DFT results

| Crystal | System | Method | Remark | Result |
|---|---|---|---|---|
| α-cristobalite SiO₂(101) surface with 4.9 single silanol groups per nm² | band of the O-H stretch of OH bonded to Si (one mode per cell) at the reacting site after the step O-H* + SiH3(NiPr2) → O-SiH3* + HNiPr2, 1.6 nm² cell | r2SCAN+rVV10 | the product may have lower forms | bond length averaged over the stretching bonds 0.962 Å; bond-parallel Cartesian force constant k∥ between the two bonded atoms 49.5 eV/Å² |
| clean 2×1-reconstructed Si(001) surface | band of the Si-H stretch of SiH bonded to Ge and two Si (one mode per cell) at the reacting site after the step Si2H6(g) → Si2H5* + H* (at the two atoms of one dimer (bare Si and bare Ge)), 2.4 nm² cell | r2SCAN+rVV10 | the product may have lower forms | bond length averaged over the stretching bonds 1.493 Å; bond-parallel Cartesian force constant k∥ between the two bonded atoms 16.1 eV/Å² |
| (0001) face of beta-Si₃N₄ carrying 6.0 NH₂ sites and 6.0 NH sites per nm² | band of the symmetric N-H stretch of hydrogen-bonded NH2 bonded to Si (one mode per cell) at the reacting site after the step N-H* + MoCl5 → N-MoCl4* + HCl, 1.5 nm² cell | rev-vdW-DF2 | the product may have lower forms | bond length averaged over the stretching bonds 1.025 Å |